Calculated properties

CaAg4SnTe4 (P2/m) by HSEsol => energy of formation -0.51 eV/atom
Co2O2(OH)2·H2O (P1) by r2SCAN+rVV10 => energy of formation -1.20 eV/atom
Al3BN4 (Pm) by r2SCAN meta-GGA => energy of formation -1.34 eV/atom
MoHg2P2S2 (P3m1) by r2SCAN meta-GGA => energy of formation -0.40 eV/atom